Formula & Space group & System & Functional & Remark & Result \\
\hline
Ca2GeB2O7 & P-421m, no. 113 & (201) slab, O termination above O, O and B & r2SCAN & - & filled surface states above valence top 0.19 eV; empty surface states below conduction bottom 0.16 eV; tensile surface stress averaged over directions 1.0 N/m \\
KYSe2O6 & Pnma, no. 62 & (001) slab, 2 O termination above Se and Y, from the bulk band edges & HSE06 & - & ionization energy 7.00 eV \\
alpha-quartz SiO2 & - & defect pair of magnesium substituting for silicon and arsenic substituting for silicon & HSE06 & - & net spin moment (charge 0) 1 μB; net spin moment (charge -1) 0 μB \\
SrCa2Te3 & Immm & interstitial Ca, in the growth that favours it most & r2SCAN+rVV10 with HSE06 band edges & further charges may be stable & formation energy with Fermi level at valence band top (charge +2) -0.95 eV; formation energy with Fermi level at valence band top (charge +1) 1.23 eV; formation energy with Fermi level at valence band top (charge 0) 3.52 eV \\
ordered Ga0.25Al0.75N & Pm, no. 6 & nitrogen vacancy, 1a site at (0.88, 0, 0.34) & r2SCAN with HSE06 band edges & further charges may be stable & transition level above valence band (0/-1) 4.47 eV; transition level below conduction band (0/-1) 0.46 eV \\
La4Ga2O9 & P21/c & Ga and La on each other's sites, charge: 0 & r2SCAN & - & energy to exchange two nearby atoms 3.15 eV \\
Ga2ZnS4 & P-42m, no. 111 & sulfur vacancy & r2SCAN with HSE06 band edges & - & zero phonon line (electron capture at charge +2) 1.66 eV; relaxation energy (electron capture at charge +2) 0.94 eV; mean phonon energy (electron capture at charge +2) 16 meV; lower bound on the Huang Rhys factor (electron capture at charge +2) 59.1; classical barrier to nonradiative capture (electron capture at charge +2) 0.14 eV; emission peak if radiative (electron capture at charge +2) 0.72 eV \\
CoRuMnSn & Fm-3m, no. 225 & randomly substituted solid solution & r2SCAN & - & formation energy -0.15 eV per atom \\